Computed values

## wurtzite AlN [P63mc], B on Al's site next to Hf on Al's site, charge 0, spin 1/2, about C1 symmetry, nucleus: N with 4 Al at 1.89 to 1.92 Å, 3.54 Å from the atom with the most spin
r²SCAN on HSE06 geometries results
remark: in a test radical the isotropic part was over 25% off the all-electron value
isotropic ¹⁴N hyperfine coupling a: 23.2 MHz
axial ¹⁴N hyperfine coupling b (A∥ = a + 2b): 1.33 MHz